Calculated properties

compound & symmetry & system & theory & result \\
\hline
wurtzite GaN & P63mc & W on Ga's site, charge +1, spin 1, about C3v symmetry, nucleus: Ga with 4 N at 1.94 to 1.98 Å, 3.28 Å from the atom with the most spin, mean of 3 alike & DFT-HSE06 & quadrupole coupling eQVzz/h of ⁶⁹Ga 10.2 MHz; field-gradient asymmetry η 0.05; net spin on the atom (in its Voronoi cell) 0.014 electrons; net s spin on the atom (in its PAW sphere) 0.004 electrons; net p spin on the atom (in its PAW sphere) 0.007 electrons; net d spin on the atom (in its PAW sphere) 0.002 electrons \\
beta-gallia & C2/m, monoclinic & ($\mathrm{Ti_{Ga}}$–$\mathrm{Si_{Ga}}$) defect complex, charge +1, spin 1/2, on the Ga site with 4 O at a mean 1.84 Å and the Ga site with 6 O at a mean 2.00 Å, about Cs symmetry, nucleus: Ga with 6 O at 1.93 to 2.08 Å, 3.07 Å from the atom with the most spin, mean of 2 alike & PBEsol on HSE06 geometries & quadrupole coupling eQVzz/h of ⁶⁹Ga -6.27 MHz; net spin on the atom (in its Voronoi cell) 0.015 electrons \\